Computed values

Task: estimate the DFT (r2SCAN) result for Fe7Co8Al in Pm-3m.
Answer: mean energy of a set of vacancies 2.00 eV

Q: What does DFT (r2SCAN) give for LaPaNi2Si2 in P-3m1?
A: The mean energy of a set of vacancies is 2.33 eV.

Q: What does DFT (r2SCAN) give for AlCaSi in I41md, No. 109?
A: The mean energy of a set of vacancies is 1.40 eV.

Q: What does DFT (r2SCAN) give for fluorite-type CoSi2 in Fm-3m, No. 225?
A: The mean energy of a set of vacancies is 1.84 eV.

Q: What does DFT (r2SCAN) give for SnOsCo2Sc12Si2 in Immm, No. 71?
A: The mean energy of a set of vacancies is 1.76 eV.

Q: What does DFT (r2SCAN) give for VMo2CrAl6Si2 in P1?
A: The mean energy of a set of vacancies is 2.09 eV.

Q: What does DFT (r2SCAN) give for C49 HfGe2?
A: The mean energy of a set of vacancies is 0.59 eV.

Q: What does DFT (r2SCAN) give for MnVZr2Ge2 in P-4m2, No. 115?
A: The mean energy of a set of vacancies is 2.30 eV.